DFT results

DFT-r2SCAN gives BaZnCl2F2 (space group Cmc2_1) a density of 4.33 g/cm³, an energy above competing phases of 90 meV/atom and a cohesive energy of 4.03 eV/atom.
DFT-r2SCAN predicts that K4Ni3Si12P8 (space group Pm-3n) has a net moment of 0.00 μB/atom.
the Boltzmann equation for a metal (on r2SCAN's electron-phonon coupling, with PBEsol's spin-orbit correction) predicts that YTh2H6 (space group Immm) (spin-orbit: if heavy) has a phonon-limited resistivity at 300 K of 10.43 μΩ cm, a phonon-limited resistivity at 300 K along the best direction in r2SCAN, with any correction for spin-orbit coupling of 9.88 μΩ cm, a ratio of the highest to the lowest resistivity by direction in r2SCAN, with any correction for spin-orbit coupling of 1.17, a mean free path of electrons at 300 K in r2SCAN, with any correction for spin-orbit coupling of 23.4 nm, a Drude lifetime of the electrons at 300 K in r2SCAN, with any correction for spin-orbit coupling of 38.2 fs and a resistivity at 300 K of a square wire 8 nm wide in r2SCAN, with any correction for spin-orbit coupling of 24.9 μΩ cm.
DFT-r2SCAN gives Sm3BiO3 (space group P4_2/mnm) a volume of 20.4 Å³/atom.
r2SCAN+U gives Na2MnGeF6 (space group R3) a shear modulus of 14 GPa and a Young's modulus of 39 GPa.
r2SCAN+rVV10 predicts that Cd2ZnO3 (space group Imm2) has a shear modulus of 20 GPa and a Young's modulus of 56 GPa.
DFT-r2SCAN predicts that WTc3 (space group P6_3/mmc) has a volume of 14.7 Å³/atom.
Meep, on r2SCAN with the gap of HSE06 predicts that PbTi2SnW2O12 (space group Pc) has an efficiency of a flat lens's zone at 532 nm of 72 %.
DFT-r2SCAN gives K2Pt2Ge (space group Immm) a resistivity at 300 K of a square wire 8 nm wide in r2SCAN of 19.8 μΩ cm.
DFT-r2SCAN gives CaZn7O8 (space group P3m1) a lattice thermal conductivity in its best direction at 300 K by the Boltzmann equation in r2SCAN of 13.91 W/(m K).
DFT-r2SCAN predicts that Ti5N2 (space group C2/c) has a volume of 13.1 Å³/atom.
r2SCAN+rVV10 predicts that Sb2Te (space group P-3m1) has a bulk modulus of 39 GPa.
DFT-r2SCAN predicts that the (10-1) Bi2Cu3PdO7 surface (space group P2/m) (remark: perhaps lowered by a distortion) has a surface energy of 0.67 J/m2.
vdW-DF3-opt2 predicts that Ba3Rh3Al2 (space group P-62m) has a density of 5.90 g/cm³ and a states at Fermi level of 0.808 per eV per atom.
DFT-r2SCAN gives the (112) manganese monoboride surface (space group I4_1/amd) a work function of 4.84 eV.
DFT-r2SCAN gives CaNiCuP2 (space group I-4m2) an energy of formation of -0.80 eV/atom.
r2SCANh predicts that LiGaTiO4 (space group Imma) has a calculated band gap of 2.94 eV.
r2SCAN+U predicts that lanthanum vanadite (space group Pnma) has a density of 6.51 g/cm³ and an energy above competing phases of -61 meV/atom.
DFT-r2SCAN predicts that V5WSi2 (space group P-4) (remark: the magnetic order is undecided) has a net moment of 0.01 μB/atom.
DFT-HSE06 gives GaSbTe (space group R-3m) a calculated least direct gap of 0.44 eV.
a thermal average over PBEsol's bands (fitted to HSE06's, with spin-orbit coupling) predicts that Li4In3AlGe4 (space group P-43m) (carriers: holes) has a holes' conductivity mass on HSE06's bands of 0.310 mₑ.
DFT-r2SCAN gives Hf3BeB4C (space group P-6m2) a phonon-limited resistivity at 300 K along the best direction in r2SCAN of 6.30 μΩ cm, a ratio of the highest to the lowest resistivity by direction in r2SCAN of 1.24, a phonon-limited resistivity at 77 K by Ziman's formula of 0.57 μΩ cm, a rise of the phonon-limited resistivity with temperature at 300 K in r2SCAN of 0.486 % per K, a Drude lifetime of the electrons at 300 K in r2SCAN of 38.4 fs and a plasma energy in r2SCAN of 4.35 eV.
DFT-r2SCAN predicts that the (11-22) Ti2Be3Ge surface (space group P6_3/mmc) has a surface energy of 2.17 J/m2.
DFT-r2SCAN gives Cs5GeSbAs2 (space group Pnma) (temperature: 300) a lattice thermal conductivity along c at 300 K by the Boltzmann equation in r2SCAN of 0.22 W/(m K).
DFT-r2SCAN gives GaGeP (space group P3m1) a Debye mean of the sound speeds of 3.89 km/s, a highest sound speed in any direction of 6.28 km/s, a lowest sound speed in any direction of 3.00 km/s, an acoustic impedance of a polycrystal of 26.7 MRayl and a least lattice thermal conductivity at 300 K by Cahill's model of 0.84 W/(m K).
DFT-r2SCAN predicts that germanium diphosphide (space group Pa-3) has a net moment of 0.00 μB/atom.
DFT-r2SCAN gives GeSiO4 (space group C2221) a volume of 14.4 Å³/atom.
r2SCAN+rVV10 predicts that RbZnP (space group P6_3/mmc) has a net moment of 0.00 μB/atom.
DFT-r2SCAN gives BePd2S3 (space group C2/m) a net moment of 0.00 μB/atom.
DFT-r2SCAN gives rock-salt silicon carbide a spin polarisation of the current, negative for the minority spin of 0.00 %, a lowest plasma frequency of any direction of 2.80 eV, a highest plasma frequency of any direction of 2.80 eV, a resistivity times mean free path of 31.5 10⁻¹⁶ Ω m², a resistivity times mean free path, along the best axis of 31.5 10⁻¹⁶ Ω m² and a resistivity times mean free path, along the worst axis of 31.5 10⁻¹⁶ Ω m².
DFT-HSE06 predicts that pyrite-type osmium diselenide has a calculated band gap of 0.52 eV.
Boltzmann equation in PET-MAD, on a structure that the potential relaxed and DFT didn't gives zinc sulfide (space group F-43m) (temperature: 300) a mean lattice thermal conductivity at 300 K by the Boltzmann equation in a learned potential of 44.33 W/(m K), a lattice thermal conductivity in its best direction at 300 K by the Boltzmann equation in a learned potential of 44.33 W/(m K), a lattice thermal conductivity in its worst direction at 300 K by the Boltzmann equation in a learned potential of 44.33 W/(m K), a ratio of the best direction's lattice thermal conductivity to the worst's at 300 K by the Boltzmann equation in a learned potential of 1.00, a mean lattice thermal conductivity with one isotope of each element at 300 K by the Boltzmann equation in a learned potential of 50.85 W/(m K) and a mean width of the phonons, as a share of their frequency, at 300 K by the Boltzmann equation in a learned potential of 1.84 %. Measurements on it find a thermal conductivity of 27.2 W/(m K) (298 K, multispectral-grade CVD).